amorphous ZnSnO3, reaction Zn-O + NH3 → Zn-NH2 + H-O of one molecule with one Zn-O bond, at one 1.96 Å bond picked for a low product, with the attacked Zn bonded to 4 O, and the leaving O to 3 Zn and 1 Sn at angles of 98°, 109° and 148° to the bond | transition-state theory on r2SCAN+rVV10 (remark: not checked against measurements; a learned potential made the glass; other bonds change too; the search is unsure in glasses with a metal; the attacked bond doesn't fully break; includes a lasting rearrangement of the glass; no tunnelling or back reaction) | log10 of the number of reactions per bond per second at 400 °C when equilibrated with the gas at 1 bar: -8.1 | log10 of the number of reactions per bond per second at 900 °C when equilibrated with the gas at 1 bar: -2.7
ZrSiO4 in the amorphous state, reaction Si-O + NH3 → Si-NH2 + H-O of one molecule with one Si-O bond, breaking one 1.68 Å bond picked to give a low-energy product, where the target Si has 4 bonds to O and the outgoing O has 1 to Si and 2 to Zr, the breaking one meeting the others at 101° and 129° | transition-state theory on r2SCAN+rVV10 (remark: not checked against measurements; a learned potential made the glass; other bonds change too; may be several orders of magnitude too high; the search is unsure in glasses with a metal; no tunnelling or back reaction) | log10 of the number of reactions per bond per second at 25 °C when equilibrated with the gas at 1 bar: -29.8
Si2N2O in the amorphous state, reaction Si-O + H2S → Si-SH + H-O of one molecule with one Si-O bond, one bond chosen as representative, 1.61 Å long, coordination 1 O + 3 N at the attacked Si and 2 Si at the leaving O, angle at that O 163° | transition-state theory on r2SCAN+rVV10 (remark: not checked against measurements; a learned potential made the glass; other bonds change too; may be several orders of magnitude too high; the highest of 2 saddles; a higher saddle may lie on the way; no tunnelling or back reaction) | log10 of the number of reactions per bond per second at 25 °C when equilibrated with the gas at 1 bar: -56.9
HfSiO4 in the amorphous state, reaction Si-O + CH3OH → Si-OCH3 + H-O of one molecule with one Si-O bond, reaction at Si in 4-fold O coordination, cleaving a representative 1.66 Å bond to O that is linked to 1 Si and 2 Hf at 100° and 101° to the cleaved bond | transition-state theory on r2SCAN+rVV10 (remark: not checked against measurements; a learned potential made the glass; other bonds change too; the search is unsure in glasses with a metal; the highest of 2 saddles; a higher saddle may lie on the way; no tunnelling or back reaction) | log10 of the number of reactions per bond per second at 400 °C when equilibrated with the gas at 1 bar: -9.1 | log10 of the number of reactions per bond per second at 900 °C when equilibrated with the gas at 1 bar: -3.8